Mo(CH2CHCH2)4(ads) → Mo(CH2CHCH2)3(CH2CHCH)(ads) + H(ads) on Mo(110) at an O precoverage of 11.4 nm⁻², surface cell area 1.75 nm²; r2SCAN+rVV10//rev-vdW-DF2 (remark: the same calculation in rev-vdW-DF2 missed its lab check on clean surfaces' barriers; the layer has a lower arrangement that the search missed; the layer rearranges into a higher form than its reference, and a lower one may exist; a lower path may have been missed); ETS − EIS, with the adsorbed reactant as initial state 1.43 eV; TS energy vs. gas-phase reactant 0.08 eV
hydroxylated α-Al2O3(0001) surface with 15.3 bridging OH groups per nm², band of the O-H stretch of hydrogen-bonded OH bonded to two Al (2 modes per cell) at the reacting site before the step O-H* + RuCp2 → O-Ru(C5H5)* + CpH, cell area 1.4 nm²; rev-vdW-DF2; mean bond length ⟨r⟩ of the stretching bonds 0.986 Å
the reaction BHOC(CH3)(CHC(CH3)(O))* → acac* + BH* on Ir(100), acac: acetylacetonate; r2SCAN+rVV10//rev-vdW-DF2 (remark: not checked against measurements); reaction energy with each species adsorbed separately -0.48 eV
tetragonal NbAs (No. 109), free-standing 0.69 nm thick (100) film, 4 atomic planes, ordered array of 2.4 Cl adatoms per nm² on the upper surface, at 300 K, current flow in the [010] direction; RPBE on rescaled r2SCAN geometries (remark: not checked against measurements; a slightly lower magnetic state may exist); ballistic conductance per unit width 2.98 G₀/nm; area-normalized ballistic conductance 0.330 ×10¹⁵ S/m²; ballistic conductance per unit area normalised by its bulk value 6.18; conductivity normalised by its bulk value at the same constant τ 2.87
second intermediate in the aqueous cleavage of the Ge-Ge bond of GeH2(OH)-GeH3 (a cluster model of germanium) by OH⁻ with N(CH3)4⁺, 3 further explicit waters, etchant at 1 mol/L, its parts already together, associative path; at this point: with the bond broken and a new group on the center; ωB97M-V/SMD//B3LYP-D4; intrinsic atomic orbital (IAO) charge on the Ge center 1.16 e; charge of the departing Ge atom in the intrinsic atomic orbital basis -0.41 e
gaseous GeH2(vinyl), name: dihydrido(vinyl)germanium; G0W0@ωB97X-D3(BJ)//ωB97X-D3(BJ) (remark: not checked against measurements); binding energy of occupied level 1 counted down from the HOMO, degenerate levels counted once 8.0 eV; binding energy of occupied level 2 counted down from the HOMO, degenerate levels counted once 10.6 eV; binding energy of occupied level 3 counted down from the HOMO, degenerate levels counted once 10.9 eV; binding energy of occupied level 4 counted down from the HOMO, degenerate levels counted once 11.5 eV; binding energy of occupied level 5 counted down from the HOMO, degenerate levels counted once 12.1 eV; binding energy of occupied level 6 counted down from the HOMO, degenerate levels counted once 12.4 eV
reaction Ni(tmeda)Cl2* → NiCl2* + tmeda* on Ni/Si-terminated NiSi(111) precovered with 5.2 CH3 per nm², 1.54 nm² cell, tmeda: tetramethylethylenediamine; r2SCAN+rVV10//rev-vdW-DF2 (remark: the same calculation in rev-vdW-DF2 missed its lab check on clean surfaces' barriers; the clean surface's value is doubtful; DFT didn't follow the whole path; may be bound too weakly, as this method favours another spin; it binds differently on the clean surface); ΔEa,app (covered − clean), with gas-phase reference states 2.35 eV
interstitial H in amorphous In-Ga-Zn-O with an In:Ga:Zn atomic ratio of 2:2:1, mean over samples, Fermi level at the conduction band minimum, against ½H2; DD-PBE0 (remark: a learned potential made the glass; the activation energy is too high, to judge by measurements); formation energy of the most stable site plus percolation barrier for migration, charge +1 0.63 eV
HfZrO4 (No. 7), La_Zr-Sc_Hf pair, polar orthorhombic phase, Hf and Zr in alternate (001) planes, charge -1, spin 1/2, about C1 symmetry, nucleus: La with 8 O at 2.30 to 2.93 Å, part of the defect, 2.31 Å from the atom with the most spin; PBEsol on HSE06 geometries (remark: this charge is never the stable one); atomic spin population (Voronoi partitioning) 0.037 electrons
Zn4SeS3 (P-43m), Al on Zn's site, an ordered alloy; DD-RSH-CAM (remark: this method missed its lab check); maximum stable charge state 1 e; minimum stable charge state 0.00 e
bare (10-10) surface of GaN, ordered monolayer of the carboxylic acid C9H18O2 (R-COOH → RCOO* + H*, R = octyl, H* on a surface anion), 4.06 × 10¹⁴ molecules/cm², 2 per cell; BEEF-vdW on rev-vdW-DF2 geometries (remark: not checked against measurements); monolayer formation energy per molecule from the uncoated substrate and the vapor (negative values favorable) -3.39 eV
o-HfO2 (No. 29), Mg_Hf center, total spin moment of 1 μB in the -1 charge state and 0 μB in the -2 charge state; r²SCAN (remark: one charge is never the lowest (negative U); such values missed their lab check); energy of the effective phonon mode at charge -1, 1D configuration coordinate for the -1/-2 transition 27 meV; structural relaxation energy of the q = -2 state from the atomic positions of the q = -1 state 1.18 eV; Huang-Rhys parameter for charge state -2, from the relaxed geometry of charge state -1 30; energy of the effective phonon mode at charge -2, 1D configuration coordinate for the -1/-2 transition 34 meV; PL FWHM (0 K, electron capture, initial charge -1) 0.55 eV
O_i near the a-SiO2/a-InGaZnO4 interface, z = 1.8 Å into a-SiO2 (z = 0 at interface 1), nearest bonded atoms 2 Si at q = +2 and 2 Si at q = -2; HSE06 (remark: one site in one model; a metastable level; this method missed its lab check); (0/-1) charge transition level above the VBM of amorphous InGaZnO4 2.25 eV; trap depth below the conduction band of amorphous InGaZnO4, 0/-1 transition 0.37 eV; (0/-1) charge transition level above the VBM of amorphous SiO2 2.76 eV; trap depth below the conduction band of amorphous SiO2, 0/-1 transition 4.72 eV; (-1/-2) charge transition level above the VBM of amorphous InGaZnO4 2.19 eV; trap depth below the conduction band of amorphous InGaZnO4, -1/-2 transition 0.44 eV
aqueous conversion of [Bi(C2H3O2)2(H2O)5]⁺ (tricapped trigonal prismatic, singlet, ligand bound by 4 carboxyl O) to [Bi(C2H3O2)2(H2O)4]⁺ (dodecahedral, singlet, ligand bound by 4 carboxyl O), balanced by liquid water; ligand, in any protonation state: acetate; ωB97M-V/SMD//B3LYP-D4 with 12 explicit outer waters and a learned potential's vibrations (remark: not checked against measurements; unsure by about 10 kJ/mol); Gibbs energy change under standard-state conditions at 25 °C 3.0 kJ mol⁻¹
the aqueous oxidation of the Si-Si bond of Si(OH)3-Si(SiH3)2GeH3 (a cluster model of SiGe) by H2O2, 3 further explicit waters, etchant at 1 mol/L, multistep oxidation; PBE0-D3(BJ)/SMD//B3LYP-D4 (remark: this method missed its lab check); ΔG(separated reactants → reactant complex) at 25 °C 7.9 kJ mol⁻¹; ΔGIM relative to the sum of the isolated reactants (adduct intermediate, T = 25 °C) 65.1 kJ mol⁻¹; ΔG‡ of TS2 for Si–O formation with Si–Si cleavage, O–O cleavage and H transfer at 25 °C, measured from the separated reactants 86.4 kJ mol⁻¹; ΔGPC relative to isolated reactants (T = 25 °C) -480.0 kJ mol⁻¹
reaction Si2H6* → SiH3SiH2* + H* on Ni-terminated δ-Ni2Si(100) (axes b < a < c) precovered with 2.9 PF3 per nm², surface cell area 1.05 nm²; RPBE//rev-vdW-DF2 (remark: not checked against measurements; the layer rearranges into a higher form than its reference, and a lower one may exist; it may split as it lands); reaction energy with each species adsorbed separately -0.14 eV